DFT results

With PET-OMAD-S (machine-learned potential), we obtain for InAuSb2 (P3m1) a cell volume per atom of 31.1 A^3/atom.
With HSE06, we obtain for orthorhombic AlScN2 (Pna2_1) a computed direct band gap of 4.454 eV.